Calculated properties

According to LC-ωPBE-D3(BJ)/SMD//B3LYP-D4, Si-O scission by HF(aq) in SiF<sub>3</sub>-OSn(OH)<sub>3</sub> (Sn silicate cluster) (3 additional explicit water molecules, 1 M etchant, associative mechanism) (remark: this method missed its lab check; includes the metal's uptake of water; the metal may hold too few waters; forms with a further bridge, which can be much lower, were left out) has a G(INT3, adduct) − G(separated reactants) at 25 °C of -52.3 kJ mol⁻¹, a relative Gibbs free energy of transition state 4 at 25 °C (Si–O bond cleavage and H transfer, separated reactants = 0) of -20.2 kJ mol⁻¹ and a relative Gibbs energy of the post-reaction complex (25 °C, separated reactants as zero) of -43.4 kJ mol⁻¹. According to LC-ωPBE-D3(BJ)/SMD//B3LYP-D4, the aqueous cleavage of the Si-O bond of SiF3-OAl(OH)3⁻ (a cluster model of a silicate of Al) by water (associative pathway in pure water, 3 extra explicit H2O) (remark: this method missed its lab check; includes the metal's uptake of water; the metal may hold too few waters; forms with a further bridge, which can be much lower, were left out) has a G(INT3, adduct) − G(separated reactants) at 25 °C of 8.7 kJ mol⁻¹, a G(TS4) − G(separated reactants) for Si–O bond formation at 25 °C of 32.5 kJ mol⁻¹, a Gibbs free energy change from the separated reactants to the fourth intermediate (an adduct) at 25 °C of 23.1 kJ mol⁻¹, a G(fifth intermediate, adduct) − G(separated reactants) at 25 °C of 30.9 kJ mol⁻¹, a free energy of the sixth transition state (Si-O bond breaking) relative to the isolated reactants at 25 °C of 49.7 kJ mol⁻¹ and a relative Gibbs energy of the post-reaction complex (25 °C, separated reactants as zero) of 13.6 kJ mol⁻¹.